DFT results

Crystal & System & Theory & Remark & Result \\
\hline
amorphous HfO2 with 6.7 OH per nm² & reaction MoCp2H2 → MoH(C5H5)2* + H* (MoCp2H2 = bis(cyclopentadienyl)dihydridomolybdenum), 1.19 nm² cell, gas at 10 Pa & transition-state theory on r²SCAN+rVV10 & this method missed its lab check on sticking probabilities; from a constrained structure, not a true saddle; one patch of a glass that a learned potential made; with estimated vibrations & log10 of the prefactor of the reaction from the adsorbed state in s⁻¹ at 250 °C 12.2; log10 of the rate constant from the adsorbed state in s⁻¹ at 250 °C -11.8 \\
bare Ru(0001) & bis(cyclopentadienyl)dimethylhafnium adsorbed on a full inhibitor layer of (dimethylamino)trimethylsilane (bound by SiMe3(NMe2) → SiC5H14N* + ½ H2; 1.9 per nm²), 1.57 nm² cell & transition-state theory on r²SCAN+rVV10 & not checked against measurements; with estimated vibrations & Arrhenius parameter Ea of molecular desorption at 250 °C 0.51 eV; log10(A_des / s⁻¹) for molecular desorption at 250 °C 17.8; 150 °C rate constant for desorption as the intact molecule, as log10(k/s⁻¹) 11.7; 250 °C rate constant for desorption as the intact molecule, as log10(k/s⁻¹) 12.9 \\
pristine Cu(111) & reaction Ru(PhEt)(Et-chd) → Ru(Et-chd)* + PhEt* (Ru(PhEt)(Et-chd) = (1-ethyl-1,4-cyclohexadiene)(ethylbenzene)ruthenium) at a full inhibitor layer of butanethiol (bound by BuSH → C4H9S* + ½ H2; 6.1 per nm²), 1.48 nm² periodic slab model & optB88-vdW//r²SCAN+rVV10 & not checked against measurements; a surface atom is drawn up, over an unknown barrier; its electronic state is in doubt; the top may be a constrained point on the way into the layer & energy of the transition state with respect to the separated reactants 2.72 eV; increase in TS energy caused by the inhibitor, relative to the uninhibited surface, each at its best site 3.04 eV \\
amorphous SiO2 with 4.1 OH per nm² & reaction O-[C10H23Si]* + Ru(EtCp)2 → O-Ru(EtCp)* + [C10H23Si]EtCp (Ru(EtCp)2 = bis(ethylcyclopentadienyl)ruthenium) at a full inhibitor layer of (dimethylamino)dimethyl(octyl)silane (bound by SiMe2(nOct)(NMe2) + H* → SiC10H23* + C2H7N; 2.8 per nm²), less one molecule per cell,, 1.45 nm² cell, gas at 10 Pa & transition-state theory on HSE06-D3(BJ)//r²SCAN+rVV10 & not checked against measurements; from a constrained structure, not a true saddle; one patch of a glass that a learned potential made; the final products' energy is unknown; the reference layer relaxed to a lower form; the slab has a lower form; with estimated vibrations & log10 of the net rate per site in s⁻¹ at 150 °C, for this reaction in the absence of competing ones -63.6; log10 of the net rate per site in s⁻¹ at 250 °C, for this reaction in the absence of competing ones -52.1; log10 of the net rate per site in s⁻¹ at 350 °C, for this reaction in the absence of competing ones -44.2 \\
clean TiN(100) & bis(cyclopentadienyl)cobalt adsorbed, A = 1.16 nm², P = 10 Pa & transition-state theory on r²SCAN+rVV10 & not checked against measurements & log10 of the equilibrium site occupancy (fraction of sites) by the intact molecule at 250 °C, neglecting reactions -4.1 \\
pristine W(110) & reaction HfCl4 → HfCl3* + Cl* at a full inhibitor layer of (tert-butyl)(dimethylamino)dimethylsilane (bound by SiMe2(tBu)(NMe2) → SiC8H20N* + ½ H2; 2.0 per nm²), A = 1.48 nm², P = 10 Pa & transition-state theory on r²SCAN+rVV10 & not checked against measurements; from a constrained structure, not a true saddle; the inhibitors move aside, over an unknown barrier; the top may be a constrained point on the way into the layer; with estimated vibrations & Arrhenius activation energy referenced to the adsorbed state at 250 °C 1.57 eV; log10 of the prefactor of the reaction from the adsorbed state in s⁻¹ at 250 °C 12.1; log10 of the rate constant from the adsorbed state in s⁻¹ at 250 °C -3.1; decadic logarithm of the reverse reaction rate constant, k in s⁻¹, at 250 °C -9.0; log10 of the fraction of impinging molecules that react at 250 °C -16.0 \\